compound; symmetry; case; theory; remark; highest phonon wavenumber at q = 0 (without LO–TO splitting) [cm⁻¹]
MgPb2SnTe4 (magnesium lead tin telluride); #12; at a pressure of 3 GPa; r²SCAN; without LO-TO splitting; 193
AlBrI2; Cm; -; r2SCAN+D3(BJ); without LO-TO splitting; 439